K3CaHP2O8 (C2/m); r2SCAN meta-GGA (remark: has imaginary modes; without LO-TO splitting); highest-frequency Γ mode without LO–TO splitting: 1530 1/cm